With PBEsol on r2SCAN geometries, we obtain for Pb substituting for Rh at the (111) coherent twin boundary in metallic rhodium (Rh) (Fm-3m) (remark: not checked against measurements) a ΔE_seg (site adjacent to the fault plane, nearest position, negative = segregation favored) of -0.039 eV and a segregation energy at the lowest-energy site near the fault (negative = bound) of -0.035 eV.
Calculations on Ga on Cu's site at the coherent twin boundary on (111) in Cu (Fm-3m) with r2SCAN (remark: not checked against measurements) yield a ΔE_seg (site adjacent to the fault plane, nearest position, negative = segregation favored) of -0.044 eV.
Calculations on the Ta vacancy at the top of the slip by 1/2[1-11] on (110) in Ta (Im-3m) with RPBE on r2SCAN geometries (remark: not checked against measurements) yield a ΔE_seg (site adjacent to the fault plane, nearest position, negative = segregation favored) of -0.566 eV.
With PBEsol on rescaled r2SCAN geometries (VASP), we obtain for substitutional S on the C site at the (5,3) triple Shockley stacking fault on the (0001) plane in carborundum (SiC) (P63mc) (4H polytype, Zhdanov notation read towards the Si face, charge state 0) (remark: not checked against measurements; the charge may not stay on the guest; a lower structure may be missing) a segregation energy at the site closest to the fault plane (relative to the bulk hexagonal site, negative if bound) of -0.719 eV and a ΔE_seg = E(lowest-energy site near fault) − E(bulk hexagonal site) of -1.117 eV.
Calculations on Ga_Si at the (001) stacking fault in titanium disilicide (TiSi2) (Fddd) (1/4[110] translation, with b the shortest axis and c the longest) with RPBE on r2SCAN geometries (remark: not checked against measurements) yield a ΔE_seg (site adjacent to the fault plane, nearest position, negative = segregation favored) of 0.001 eV and a segregation energy at the lowest-energy site near the fault (negative = bound) of -0.024 eV.
Calculations on Nb substituting for Au at the (111) coherent twin boundary in gold (Au) (Fm-3m) with PBEsol on r2SCAN geometries (remark: not checked against measurements) yield a ΔE_seg (site adjacent to the fault plane, nearest position, negative = segregation favored) of 0.079 eV and a segregation energy at the lowest-energy site near the fault (negative = bound) of 0.030 eV.
Calculations on As substituting for Nb at the (112) coherent twin boundary in columbium (Nb) (Im-3m) (after shear displacement parallel to the boundary plane, starting from the ideal structure) with PBEsol on r2SCAN geometries (remark: not checked against measurements; the reference site may not be converged) yield a ΔE_seg (site adjacent to the fault plane, nearest position, negative = segregation favored) of -0.142 eV.
Calculations on substitutional As on the Al site at the (111) intrinsic stacking fault in aluminium arsenide (AlAs) (F-43m) (defect charge of 0) with HSE06 on r2SCAN geometries (remark: not checked against measurements) yield a ΔE_seg (site adjacent to the fault plane, nearest position, negative = segregation favored) of -0.139 eV.